Calculated properties

Bi4Nb2O11 in P-1 | r2SCAN | me* 1.70 m_e
NaRhGeO4 in Imma | r2SCAN | modulus of rigidity (G) 64.2 GPa | elastic modulus 169 GPa | Poisson's ratio σ 0.32 | density 5.53 g/cm³ | bulk modulus under hydrostatic loading 155 GPa | universal anisotropy factor AU 1.0
Hf5N4 in I4/m | r2SCAN | interband ε2 at 3 eV 8.8 | interband ε2 at 5 eV 4.8
Zr5Rh2In4 in Pbam | r2SCAN | volume-normalised absorption cross-section of a small spherical particle in water over 400–700 nm 13 μm²/μm³ | volume-normalised absorption cross-section of a small spherical particle in water over 700–1350 nm 4.3 μm²/μm³